## reaction H2O* + O* → 2 OH* on Al/Cu-terminated η2-CuAl(001) (axes b < c < a)
harmonic transition-state theory on r2SCAN+rVV10//rev-vdW-DF2 results
remark: the same calculation in rev-vdW-DF2 missed its lab check on barriers
log₁₀(k1/s⁻¹), forward step, per site with θ = 1 for each adsorbed reactant, T = 200 °C: 11.4
log₁₀(k1/s⁻¹), forward step, per site with θ = 1 for each adsorbed reactant, T = 300 °C: 11.6
log₁₀(k1/s⁻¹), forward step, per site with θ = 1 for each adsorbed reactant, T = 400 °C: 11.7
log10 of the reverse rate constant in s⁻¹ at 300 °C, per site at unit coverages: 4.6

## reaction Ru(CO)4* → Ru(CO)3* + CO* on Ru/Si-terminated CsCl-type RuSi(110) precovered with 10.3 H per nm², 0.97 nm² surface supercell
harmonic transition-state theory on rev-vdW-DF2 results
remark: this method missed its lab check on clean surfaces' barriers; the layer rearranges into a higher form than its reference, and a lower one may exist; it may split as it lands; only an estimate, as no saddle converged; may be too fast, as any rise to the separated fragments isn't counted
log₁₀ of the forward rate constant kf (s⁻¹) at 200 °C: 10.1
log₁₀ of the forward rate constant kf (s⁻¹) at 300 °C: 10.4
log₁₀ of the forward rate constant kf (s⁻¹) at 400 °C: 10.7

## loss of one H atom from adsorbed CH3CH(CH3)OH to the Mo(110) surface, leaving CH3CH(CH2)OH* and H*, at a N(CH3)2 precoverage of 4.5 per nm², 1.12 nm² surface supercell
harmonic transition-state theory on optB88-vdW//rev-vdW-DF2 results
remark: the same calculation in rev-vdW-DF2 missed its lab check on clean surfaces' barriers; the layer rearranges into a higher form than its reference, and a lower one may exist; may be too fast, as any rise to the separated fragments isn't counted
log₁₀ of the forward rate constant kf (s⁻¹) at 200 °C: 0.6
log₁₀ of the forward rate constant kf (s⁻¹) at 300 °C: 2.3
log₁₀ of the forward rate constant kf (s⁻¹) at 400 °C: 3.6
log10 of the reactive sticking coefficient at 300 °C, neglecting site blocking by the layer: -9.8

## Ni(CH2CHCH)* dissociation to Ni* + CH2CHCH* over Al-terminated NiAl(100)
harmonic transition-state theory on RPBE//rev-vdW-DF2 results
log₁₀ of the forward rate constant kf (s⁻¹) at 200 °C: 8.0
log₁₀ of the forward rate constant kf (s⁻¹) at 300 °C: 8.9
log₁₀ of the forward rate constant kf (s⁻¹) at 400 °C: 9.5
log10 of the reverse rate constant in s⁻¹ at 300 °C, per site at unit coverages: 8.7

## reaction (Cp)* → cyclo[CCHCHCHCH]* + H* on Al/Cu-terminated θ-CuAl2(101)
harmonic transition-state theory on RPBE//rev-vdW-DF2 results
log₁₀ of the forward rate constant kf (s⁻¹) at 200 °C: -0.1
log₁₀ of the forward rate constant kf (s⁻¹) at 300 °C: 2.2
log₁₀ of the forward rate constant kf (s⁻¹) at 400 °C: 3.8
log10 of the reverse rate constant in s⁻¹ at 300 °C, per site at unit coverages: 4.4

## loss of one H atom from adsorbed H2O2 to the Rh(111) surface, leaving OOH* and H*, at a CH2CHCH2 precoverage of 3.0 per nm², 1.01 nm² surface supercell
harmonic transition-state theory on r2SCAN+rVV10//rev-vdW-DF2 results
remark: the same calculation in rev-vdW-DF2 missed its lab check on clean surfaces' barriers; the slab's lower magnetic state isn't used; may be too fast, as any rise to the separated fragments isn't counted; a reactant or product has no intact minimum
log₁₀ of the forward rate constant kf (s⁻¹) at 200 °C: 9.0
log₁₀ of the forward rate constant kf (s⁻¹) at 300 °C: 9.6
log₁₀ of the forward rate constant kf (s⁻¹) at 400 °C: 10.1

## reaction Al(CH3CH(CH2)CH3)(acac)* → Al(CH3CH(CH2)CH3)* + acac* on Al-terminated Ni2Al3(10-11), acac: acetylacetonate
harmonic transition-state theory on rev-vdW-DF2 results
remark: this method missed its lab check on barriers
log₁₀ of the forward rate constant kf (s⁻¹) at 200 °C: -0.9
log₁₀ of the forward rate constant kf (s⁻¹) at 300 °C: 1.7
log₁₀ of the forward rate constant kf (s⁻¹) at 400 °C: 3.6
log10 of the reverse rate constant in s⁻¹ at 300 °C, per site at unit coverages: 3.0

## step MoO(OH)Br2* + H* → MoOBr2* + H2O* on tetragonal MoSi2(110) terminated by Mo/Si
harmonic transition-state theory on optB88-vdW//rev-vdW-DF2 results
remark: the same calculation in rev-vdW-DF2 missed its lab check on barriers; the saddle is only one stage's, and another may be higher; DFT didn't follow the whole path
log₁₀(k1/s⁻¹), forward step, per site with θ = 1 for each adsorbed reactant, T = 200 °C: -7.2
log₁₀(k1/s⁻¹), forward step, per site with θ = 1 for each adsorbed reactant, T = 300 °C: -3.7
log₁₀(k1/s⁻¹), forward step, per site with θ = 1 for each adsorbed reactant, T = 400 °C: -1.2
log10 of the reverse rate constant in s⁻¹ at 300 °C, per site at unit coverages: 1.2

## the reaction ScCp2Cl* → Sc(cyclo[CCHCHCHCH])CpCl* + H* on Al/Sc-terminated Al3Sc(111) precovered with 6.9 Cl per nm², 2.03 nm² cell
harmonic transition-state theory on rev-vdW-DF2 results
remark: this method missed its lab check on clean surfaces' barriers; an adsorbed state may be short-lived; may be too fast, as any rise to the separated fragments isn't counted
log₁₀ of the forward rate constant kf (s⁻¹) at 200 °C: 1.4
log₁₀ of the forward rate constant kf (s⁻¹) at 300 °C: 3.2
log₁₀ of the forward rate constant kf (s⁻¹) at 400 °C: 4.5

## the reaction Hf(NH)I* → HfI* + NH* on Hf/N-terminated HfN(100)
harmonic transition-state theory on rev-vdW-DF2 results
remark: this method missed its lab check on barriers; the saddle is mainly another motion than the bond's breaking
log₁₀ of the forward rate constant kf (s⁻¹) at 200 °C: -18.4
log₁₀ of the forward rate constant kf (s⁻¹) at 300 °C: -13.0
log₁₀ of the forward rate constant kf (s⁻¹) at 400 °C: -9.3
log10 of the reverse rate constant in s⁻¹ at 300 °C, per site at unit coverages: 7.5

## CHCCHCHC* → CHCCH* + CHC* on the N-terminated ε-TaN(10-11) surface
harmonic transition-state theory on rev-vdW-DF2 results
remark: this method missed its lab check on barriers; the barrier may be far too high, as the path may not begin at the reactant's lowest pose
log₁₀ of the forward rate constant kf (s⁻¹) at 200 °C: 3.8
log₁₀ of the forward rate constant kf (s⁻¹) at 300 °C: 5.6
log₁₀ of the forward rate constant kf (s⁻¹) at 400 °C: 6.8
log10 of the reverse rate constant in s⁻¹ at 300 °C, per site at unit coverages: 2.4

## H2O* + I* -> HI* + OH* on Co/Si-terminated CoSi2 (110)
harmonic transition-state theory on RPBE//rev-vdW-DF2 results
log₁₀(k1/s⁻¹), forward step, per site with θ = 1 for each adsorbed reactant, T = 200 °C: 5.8
log₁₀(k1/s⁻¹), forward step, per site with θ = 1 for each adsorbed reactant, T = 300 °C: 6.8
log₁₀(k1/s⁻¹), forward step, per site with θ = 1 for each adsorbed reactant, T = 400 °C: 7.5
log10 of the reverse rate constant in s⁻¹ at 300 °C, per site at unit coverages: 10.7

## N2O* → NO* + N* on Ru(0001) with 1.3 2,4-dimethylpentadienyl ligands per nm² preadsorbed, 1.59 nm² cell, dmpd: 2,4-dimethylpentadienyl
harmonic transition-state theory on r2SCAN+rVV10//rev-vdW-DF2 results
remark: the same calculation in rev-vdW-DF2 missed its lab check on clean surfaces' barriers
log₁₀ of the forward rate constant kf (s⁻¹) at 200 °C: 10.9
log₁₀ of the forward rate constant kf (s⁻¹) at 300 °C: 11.3
log₁₀ of the forward rate constant kf (s⁻¹) at 400 °C: 11.5
log10 of the reverse rate constant in s⁻¹ at 300 °C, per site at unit coverages: -8.1
log10 of the reactive sticking coefficient at 300 °C, neglecting site blocking by the layer: 0.0

## reaction AlCpI* → AlI* + (Cp)* on Al-terminated D023-ZrAl3(110)
harmonic transition-state theory on r2SCAN+rVV10//rev-vdW-DF2 results
remark: the same calculation in rev-vdW-DF2 missed its lab check on barriers
log₁₀ of the forward rate constant kf (s⁻¹) at 200 °C: 8.7
log₁₀ of the forward rate constant kf (s⁻¹) at 300 °C: 9.4
log₁₀ of the forward rate constant kf (s⁻¹) at 400 °C: 9.8
log10 of the reverse rate constant in s⁻¹ at 300 °C, per site at unit coverages: 10.9

## reaction Ti(CH3)2Cp2* → Ti(CH3)2(Cp)* + (Cp)* on Si/Ti-terminated C54-TiSi2(131) (axes a < b < c)
harmonic transition-state theory on optB88-vdW//rev-vdW-DF2 results
remark: the same calculation in rev-vdW-DF2 missed its lab check on barriers; only an estimate, as no saddle converged
log₁₀ of the forward rate constant kf (s⁻¹) at 200 °C: 3.1
log₁₀ of the forward rate constant kf (s⁻¹) at 300 °C: 5.2
log₁₀ of the forward rate constant kf (s⁻¹) at 400 °C: 6.8
log10 of the reverse rate constant in s⁻¹ at 300 °C, per site at unit coverages: -12.7
log10 of the reactive sticking coefficient at 300 °C: 0.0

## elementary step SiCl4* → Cl* + SiCl3* on an Si-terminated MnP-type RhSi(011) slab (lattice setting b < a < c) carrying 12.6 preadsorbed Si per nm², 1.58 nm² surface supercell
harmonic transition-state theory on r2SCAN+rVV10//rev-vdW-DF2 results
remark: the same calculation in rev-vdW-DF2 missed its lab check on clean surfaces' barriers; the search may have missed a lower arrangement of the layer; the saddle is mainly another motion than the bond's breaking; may be too fast, as any rise to the separated fragments isn't counted
log₁₀ of the forward rate constant kf (s⁻¹) at 200 °C: 6.5
log₁₀ of the forward rate constant kf (s⁻¹) at 300 °C: 7.5
log₁₀ of the forward rate constant kf (s⁻¹) at 400 °C: 8.2
log10 of the reactive sticking coefficient at 300 °C: -4.6

## reaction Ru(Me-amd)2(CO)2* → Ru(CH3NC(CH3)NCH2)(Me-amd)(CO)2* + H* on Al-terminated RuAl(100) precovered with 4.3 C2H5 per nm², 1.61 nm² cell, Me-amd: N,N'-dimethylacetamidinate
harmonic transition-state theory on RPBE//rev-vdW-DF2 results
remark: may be too fast, as any rise to the separated fragments isn't counted; the reactant is unbound in this method, so this means little
log₁₀ of the forward rate constant kf (s⁻¹) at 200 °C: -27.7
log₁₀ of the forward rate constant kf (s⁻¹) at 300 °C: -21.3
log₁₀ of the forward rate constant kf (s⁻¹) at 400 °C: -16.8

## the reaction CF3C(O)2CC(CF3)O* → CF3C(O)CC(CF3)O* + O* on Ir(100)
harmonic transition-state theory on rev-vdW-DF2 results
remark: this method missed its lab check on barriers
log₁₀ of the forward rate constant kf (s⁻¹) at 200 °C: 11.0
log₁₀ of the forward rate constant kf (s⁻¹) at 300 °C: 11.4
log₁₀ of the forward rate constant kf (s⁻¹) at 400 °C: 11.8
log10 of the reverse rate constant in s⁻¹ at 300 °C, per site at unit coverages: 5.1

## the reaction Si3H8* → SiH3SiHSiH3* + H* on Si-terminated NbSi2(10-12) precovered with 6.5 Br per nm², 1.53 nm² cell
harmonic transition-state theory on r2SCAN+rVV10//rev-vdW-DF2 results
remark: the same calculation in rev-vdW-DF2 missed its lab check on clean surfaces' barriers; the surface itself rearranges; an adsorbed state may be short-lived; the layer rearranges into a higher form than its reference, and a lower one may exist; the barrier may be far too high, as the top wasn't joined to the reactant; getting through the layer probably has a higher barrier; no saddle, as the path falls straight to the products
log₁₀ of the forward rate constant kf (s⁻¹) at 200 °C: -0.8
log₁₀ of the forward rate constant kf (s⁻¹) at 300 °C: 1.2
log₁₀ of the forward rate constant kf (s⁻¹) at 400 °C: 2.5

## the reaction SiH3N(CH3)2* → SiH2N(CH3)2* + H* on Si-terminated TaSi2(10-12) precovered with 7.9 Cl per nm², 1.53 nm² cell
harmonic transition-state theory on rev-vdW-DF2 results
remark: this method missed its lab check on clean surfaces' barriers; the surface itself rearranges; the layer rearranges into a higher form than its reference, and a lower one may exist; an adsorbed state may be short-lived; it may split as it lands; the layer has a lower arrangement that the search missed; may include a further rebuilding of the surface; may be too fast, as any rise to the separated fragments isn't counted
log₁₀ of the forward rate constant kf (s⁻¹) at 200 °C: 12.6
log₁₀ of the forward rate constant kf (s⁻¹) at 300 °C: 12.7
log₁₀ of the forward rate constant kf (s⁻¹) at 400 °C: 12.9

## the reaction SiH3N(CH3)2* → N(CH3)2* + SiH3* on Co/Si-terminated CoSi(100) precovered with 2.6 acac per nm², 1.56 nm² cell, acac: acetylacetonate
harmonic transition-state theory on optB88-vdW//rev-vdW-DF2 results
remark: the same calculation in rev-vdW-DF2 missed its lab check on clean surfaces' barriers; it may split as it lands; only an estimate, as no saddle converged; may be too fast, as any rise to the separated fragments isn't counted
log₁₀ of the forward rate constant kf (s⁻¹) at 200 °C: -5.2
log₁₀ of the forward rate constant kf (s⁻¹) at 300 °C: -2.6
log₁₀ of the forward rate constant kf (s⁻¹) at 400 °C: -0.7

## reaction Ni(Cp)* → Ni* + (Cp)* on Ni/Si-terminated NiSi(010) (axes b < a < c)
harmonic transition-state theory on rev-vdW-DF2 results
remark: this method missed its lab check on barriers
log₁₀ of the forward rate constant kf (s⁻¹) at 200 °C: 5.4
log₁₀ of the forward rate constant kf (s⁻¹) at 300 °C: 6.7
log₁₀ of the forward rate constant kf (s⁻¹) at 400 °C: 7.6
log10 of the reverse rate constant in s⁻¹ at 300 °C, per site at unit coverages: 5.3

## reaction Pt(CH3)3(Cp)* → Pt(CH3)3* + (Cp)* on Pt(111)
harmonic transition-state theory on optB88-vdW//rev-vdW-DF2 results
remark: the same calculation in rev-vdW-DF2 missed its lab check on barriers; only an estimate, as no saddle converged
log₁₀ of the forward rate constant kf (s⁻¹) at 200 °C: 7.0
log₁₀ of the forward rate constant kf (s⁻¹) at 300 °C: 8.1
log₁₀ of the forward rate constant kf (s⁻¹) at 400 °C: 8.8
log10 of the reverse rate constant in s⁻¹ at 300 °C, per site at unit coverages: -12.0
log10 of the reactive sticking coefficient at 300 °C: 0.0

## elementary step CH3I* → CH3* + I* on the Si-terminated (210) surface of HfSi (cell with b < c < a)
harmonic transition-state theory on r2SCAN+rVV10//rev-vdW-DF2 results
remark: the same calculation in rev-vdW-DF2 missed its lab check on barriers
log₁₀ of the forward rate constant kf (s⁻¹) at 200 °C: 5.4
log₁₀ of the forward rate constant kf (s⁻¹) at 300 °C: 6.6
log₁₀ of the forward rate constant kf (s⁻¹) at 400 °C: 7.5
log10 of the reverse rate constant in s⁻¹ at 300 °C, per site at unit coverages: -2.2
log10 of the reactive sticking coefficient at 300 °C: -0.2

## reaction CN* → C* + N* on Al/Co-terminated CoAl(110) precovered with 3.3 I per nm², 0.91 nm² surface supercell
harmonic transition-state theory on r2SCAN+rVV10//rev-vdW-DF2 results
remark: the same calculation in rev-vdW-DF2 missed its lab check on clean surfaces' barriers; the slab's lower magnetic state isn't used
log₁₀ of the forward rate constant kf (s⁻¹) at 200 °C: -13.7
log₁₀ of the forward rate constant kf (s⁻¹) at 300 °C: -9.2
log₁₀ of the forward rate constant kf (s⁻¹) at 400 °C: -6.0
log10 of the reverse rate constant in s⁻¹ at 300 °C, per site at unit coverages: -6.8

## reaction H2* → 2 H* on Si-terminated tetragonal WSi2(112) precovered with 12.1 Si per nm², 1.24 nm² surface supercell
harmonic transition-state theory on rev-vdW-DF2 results
remark: this method missed its lab check on clean surfaces' barriers; the surface itself rearranges
log₁₀ of the forward rate constant kf (s⁻¹) at 200 °C: 0.8
log₁₀ of the forward rate constant kf (s⁻¹) at 300 °C: 2.4
log₁₀ of the forward rate constant kf (s⁻¹) at 400 °C: 3.4
log10 of the reverse rate constant in s⁻¹ at 300 °C, per site at unit coverages: 1.6
log10 of the reactive sticking coefficient at 300 °C: -9.2

## conversion of Ti(cyclo[CCHCHCHCHCH])* to Ti* and cyclo[CCHCHCHCHCH]* on Ti5Si3(0001) with both Si and Ti in the terminating layer
harmonic transition-state theory on RPBE//rev-vdW-DF2 results
remark: the program warned about an electronic state; no saddle, and the path may rise further
log₁₀ of the forward rate constant kf (s⁻¹) at 200 °C: 6.1
log₁₀ of the forward rate constant kf (s⁻¹) at 300 °C: 7.4
log₁₀ of the forward rate constant kf (s⁻¹) at 400 °C: 8.4
log10 of the reverse rate constant in s⁻¹ at 300 °C, per site at unit coverages: 9.6